Q: What does r²SCAN ΔSCF on r²SCAN+rVV10 geometries give for a Si atom (in SiH2; bonded to 2 H, and to O and Ge of the surface) of reacted Si2H6 (split into H3OSi (with OH from the slab, on Ge) and H4Si (with no bond to the surface)) on Ge(100)-2×1 surface saturated with H–Ge–Ge–OH dimers, all oriented the same way within a row (adsorption density 0.78 nm⁻²) (remark: its lab check passed, but had no case like this; other products may be lower)?
A: The Si 2p3/2 binding energy (referenced to the vacuum level of the adsorbate-free surface, calibrated to one measured line) is 105.62 eV.

Task: estimate the PBEsol ΔSCF on r²SCAN+rVV10 geometries result for a surface Si atom (bonded to H and 3 Si, and to Ni of the adsorbate; 0.2 Å below the adsorbate-free surface's top heavy atom) beside the adsorbed product of the step Si-H* + Ni(iPr-amd)2 → Si-Ni(iPr-amd)* + HiPr-amd (iPr-amd = N,N'-diisopropylacetamidinato) on H-terminated Si(100)-(2×1) (one H per dimer atom) (adsorption density 0.85 nm⁻²) (remark: its lab check passed, but had no case like this; the product may have lower forms).
Answer: Si 2p3/2 binding energy (referenced to the vacuum level of the adsorbate-free surface, calibrated to one measured line) 104.15 eV and Si 2p3/2 CLS relative to the substrate component 0.16 eV

Task: estimate the r²SCAN ΔSCF on r²SCAN+rVV10 geometries result for a surface Si atom (bonded to 2 Si and Ge, and to O of the adsorbate; 3.4 Å below the adsorbate-free surface's top heavy atom) beside reacted N2O (split into N2 (with no bond to the surface) and O (on Si)) on Si0.5Ge0.5(100)(2×1) surface with one chlorine atom bonded to each end of every dimer (adsorption density 0.82 nm⁻²) (remark: one random arrangement of the alloy; other products may be lower).
Answer: Si 2p3/2 binding energy (referenced to the vacuum level of the adsorbate-free surface, calibrated to one measured line) 106.04 eV, Si 2p3/2 CLS relative to the substrate component 0.74 eV, Si 2p3/2 CLS in the initial-state approximation, relative to the substrate peak 0.37 eV and final-state component of the Si 2p3/2 CLS (referenced to the substrate line) 0.37 eV

Task: estimate the HSE06 ΔSCF on r²SCAN+rVV10 geometries result for a Si atom (bonded to 3 H and N) of intact adsorbed SiH3(NiPr2) on bare β-Si3N4(0001) (coverage 0.67 per nm²) (remark: its lab check passed, but had no case like this; the surface is metastable, as it has a lower form; at best metastable, as a reacted form is lower).
Answer: Si 2p3/2 binding energy (referenced to the vacuum level of the adsorbate-free surface, calibrated to one measured line) 107.74 eV and Si 2p3/2 CLS relative to the substrate component 0.93 eV